DFT results

Cd on Ga's site next to a vacancy of N in wurtzite GaN [P63mc] (net spin 1 μB at charge +1 and 0 μB at charge 0) was studied in DFT (r2SCAN) (remark: one charge is never the lowest (negative U); such values missed their lab check), where its 1D effective phonon energy ħΩ, charge +1, +1/0 CCD equals 19 meV, its Franck–Condon relaxation energy in charge state 0 after a vertical transition from charge state +1 equals 0.72 eV, its mean number of phonons emitted (Huang–Rhys factor) on relaxing in charge state 0 from the charge +1 geometry equals 26, its 1D effective phonon energy ħΩ, charge 0, +1/0 CCD equals 24 meV and its full width at half maximum of the emission band at 0 K for electron capture at charge +1 equals 0.39 eV. The F_i–H_i center in alpha-quartz silica (total spin moment of 1 μB in the +1 charge state and 0 μB in the 0 charge state, with a metastable structure in the 0 charge state) was studied in HISS (remark: such values missed their lab check), where its 1D effective phonon energy ħΩ, charge +1, +1/0 CCD equals 50 meV, its Franck–Condon relaxation energy in charge state 0 after a vertical transition from charge state +1 equals 2.16 eV, its mean number of phonons emitted (Huang–Rhys factor) on relaxing in charge state 0 from the charge +1 geometry equals 34, its 1D effective phonon energy ħΩ, charge 0, +1/0 CCD equals 58 meV and its full width at half maximum of the emission band at 0 K for electron capture at charge +1 equals 0.88 eV. Within HISS, Mg_Hf in baddeleyite-type hafnium oxide (spin state with total moment 0 μB for defect charge 0 and 1 μB for defect charge -1) (remark: one charge is never the lowest (negative U); one vibration describes it poorly; such values missed their lab check) is found to have a 1D effective phonon energy ħΩ, charge 0, 0/-1 CCD of 91 meV, a mean number of phonons emitted (Huang–Rhys factor) on relaxing in charge state -1 from the charge 0 geometry of 120 and a 1D effective phonon energy ħΩ, charge -1, 0/-1 CCD of 36 meV. A vacancy of Ga in zinc-blende GaAs [F-43m] (net spin 1 μB at charge -2 and 0 μB at charge -3) was studied in DD-r²SCAN (remark: such values missed their lab check), where its 1D effective phonon energy ħΩ, charge -2, -2/-3 CCD equals 11 meV, its Franck–Condon relaxation energy in charge state -3 after a vertical transition from charge state -2 equals 0.24 eV, its mean number of phonons emitted (Huang–Rhys factor) on relaxing in charge state -3 from the charge -2 geometry equals 17, its 1D effective phonon energy ħΩ, charge -3, -2/-3 CCD equals 14 meV and its full width at half maximum of the emission band at 0 K for electron capture at charge -2 equals 0.16 eV. Within hybrid DFT (HSE06), Ga_Hf in HZO (HfZrO4) [Pc, #7] (total spin moment of 2 μB in the +1 charge state and 1 μB in the 0 charge state, with a metastable structure in the +1 charge state) (remark: the same atoms are lower as another defect; such values missed their lab check) is found to have a 1D effective phonon energy ħΩ, charge +1, +1/0 CCD of 26 meV, a Franck–Condon relaxation energy in charge state 0 after a vertical transition from charge state +1 of 1.25 eV, a mean number of phonons emitted (Huang–Rhys factor) on relaxing in charge state 0 from the charge +1 geometry of 36, a 1D effective phonon energy ħΩ, charge 0, +1/0 CCD of 29 meV and a full width at half maximum of the emission band at 0 K for electron capture at charge +1 of 0.53 eV. Zn on Si's site in diamond cubic Si [Fd-3m] (net spin 2 μB at charge 0 and 1 μB at charge -1) was studied in DD-r²SCAN (remark: the spin is unsure; such values missed their lab check), where its 1D effective phonon energy ħΩ, charge 0, 0/-1 CCD equals 18 meV, its Franck–Condon relaxation energy in charge state -1 after a vertical transition from charge state 0 equals 0.12 eV, its mean number of phonons emitted (Huang–Rhys factor) on relaxing in charge state -1 from the charge 0 geometry equals 5.0 and its 1D effective phonon energy ħΩ, charge -1, 0/-1 CCD equals 24 meV. Within DFT (r2SCAN), C_O in β-gallium oxide [C2/m, #12] (on O bonded to 3 Ga at 1.87 Å on average, magnetization 1 μB per cell at charge +5 and 0 μB per cell at charge +4) (remark: it has rearranged away from the named sites; the same atoms are lower as another defect; an unsure charge correction; one vibration describes it poorly; one charge would lose its carrier to a band; such values missed their lab check) is found to have a 1D effective phonon energy ħΩ, charge +5, +5/+4 CCD of 19 meV, a mean number of phonons emitted (Huang–Rhys factor) on relaxing in charge state +4 from the charge +5 geometry of 80, a 1D effective phonon energy ħΩ, charge +4, +5/+4 CCD of 24 meV and a full width at half maximum of the emission band at 0 K for electron capture at charge +5 of 0.38 eV. Within DFT (r2SCAN), Co on Ga's site in InGaZnO4 [P2/m] (with its cations ordered, net spin 3 μB at charge +1 and 4 μB at charge 0) (remark: the spin is unsure; a lower electronic state was found; such values missed their lab check) is found to have a 1D effective phonon energy ħΩ, charge +1, +1/0 CCD of 39 meV, a Franck–Condon relaxation energy in charge state 0 after a vertical transition from charge state +1 of 0.85 eV, a mean number of phonons emitted (Huang–Rhys factor) on relaxing in charge state 0 from the charge +1 geometry of 19, a 1D effective phonon energy ħΩ, charge 0, +1/0 CCD of 38 meV and a full width at half maximum of the emission band at 0 K for electron capture at charge +1 of 0.50 eV. Al_In in c-indium oxide (6-fold O-coordinated In site, mean distance 2.18 Å, total magnetic moment 1 μB for q = +1 and 0 μB for q = 0, metastable configuration for q = +1) was studied in HISS (remark: such values missed their lab check), where its 1D effective phonon energy ħΩ, charge +1, +1/0 CCD equals 29 meV, its Franck–Condon relaxation energy in charge state 0 after a vertical transition from charge state +1 equals 1.49 eV, its mean number of phonons emitted (Huang–Rhys factor) on relaxing in charge state 0 from the charge +1 geometry equals 39, its 1D effective phonon energy ħΩ, charge 0, +1/0 CCD equals 35 meV and its full width at half maximum of the emission band at 0 K for electron capture at charge +1 equals 0.55 eV. H_i in diamond-cubic germanium [Fd-3m, #227] (total spin moment of 1 μB in the 0 charge state and 0 μB in the -1 charge state, with a metastable structure in the 0 charge state) was studied in DD-r²SCAN (remark: one charge is never the lowest (negative U); such values missed their lab check), where its 1D effective phonon energy ħΩ, charge 0, 0/-1 CCD equals 13 meV, its Franck–Condon relaxation energy in charge state -1 after a vertical transition from charge state 0 equals 0.12 eV, its mean number of phonons emitted (Huang–Rhys factor) on relaxing in charge state -1 from the charge 0 geometry equals 8.3, its 1D effective phonon energy ħΩ, charge -1, 0/-1 CCD equals 14 meV and its full width at half maximum of the emission band at 0 K for electron capture at charge 0 equals 0.10 eV. Within DFT (r2SCAN), Zn_Si in beta-silicon nitride (spin state with total moment 1 μB for defect charge +1 and 2 μB for defect charge 0) (remark: the spin is unsure; a lower electronic state was found; one vibration describes it poorly; one charge would lose its carrier to a band; such values missed their lab check) is found to have a 1D effective phonon energy ħΩ, charge +1, +1/0 CCD of 71 meV, a mean number of phonons emitted (Huang–Rhys factor) on relaxing in charge state 0 from the charge +1 geometry of 100, a 1D effective phonon energy ħΩ, charge 0, +1/0 CCD of 37 meV and a full width at half maximum of the emission band at 0 K for electron capture at charge +1 of 1.00 eV. S_O in monoclinic zirconia (3-fold Zr-coordinated O site, mean distance 2.09 Å, total magnetic moment 1 μB for q = +5 and 0 μB for q = +4, metastable configuration for q = +4) was studied in DFT (r2SCAN) (remark: it has rearranged away from the named sites; one charge is never the lowest (negative U); an unsure charge correction; one charge would lose its carrier to a band; such values missed their lab check), where its 1D effective phonon energy ħΩ, charge +5, +5/+4 CCD equals 34 meV, its Franck–Condon relaxation energy in charge state +4 after a vertical transition from charge state +5 equals 1.08 eV, its mean number of phonons emitted (Huang–Rhys factor) on relaxing in charge state +4 from the charge +5 geometry equals 24, its 1D effective phonon energy ħΩ, charge +4, +5/+4 CCD equals 39 meV and its full width at half maximum of the emission band at 0 K for electron capture at charge +5 equals 0.55 eV. Al_Si in 4H-silicon carbide [P63mc, #186] (hexagonal Si site, spin moment 1 μB in charge state 0 and 0 μB in charge state -1) was studied in DD-r²SCAN (remark: such values missed their lab check), where its 1D effective phonon energy ħΩ, charge 0, 0/-1 CCD equals 44 meV, its Franck–Condon relaxation energy in charge state -1 after a vertical transition from charge state 0 equals 0.25 eV, its mean number of phonons emitted (Huang–Rhys factor) on relaxing in charge state -1 from the charge 0 geometry equals 3.1, its 1D effective phonon energy ħΩ, charge -1, 0/-1 CCD equals 71 meV and its full width at half maximum of the emission band at 0 K for electron capture at charge 0 equals 0.39 eV. B_Al in wurtzite aluminum nitride [P63mc, #186] (spin state with total moment 1 μB for defect charge +1 and 0 μB for defect charge 0) was studied in HISS (remark: such values missed their lab check), where its 1D effective phonon energy ħΩ, charge +1, +1/0 CCD equals 51 meV, its Franck–Condon relaxation energy in charge state 0 after a vertical transition from charge state +1 equals 1.49 eV, its mean number of phonons emitted (Huang–Rhys factor) on relaxing in charge state 0 from the charge +1 geometry equals 21, its 1D effective phonon energy ħΩ, charge 0, +1/0 CCD equals 68 meV and its full width at half maximum of the emission band at 0 K for electron capture at charge +1 equals 0.48 eV. Within DD-r²SCAN, Zn on La's site in hexagonal La2O3 [P-3m1] (net spin 2 μB at charge +1 and 1 μB at charge 0) (remark: the same atoms are lower as another defect; such values missed their lab check) is found to have a 1D effective phonon energy ħΩ, charge +1, +1/0 CCD of 22 meV, a Franck–Condon relaxation energy in charge state 0 after a vertical transition from charge state +1 of 1.18 eV, a mean number of phonons emitted (Huang–Rhys factor) on relaxing in charge state 0 from the charge +1 geometry of 40, a 1D effective phonon energy ħΩ, charge 0, +1/0 CCD of 25 meV and a full width at half maximum of the emission band at 0 K for electron capture at charge +1 of 0.47 eV.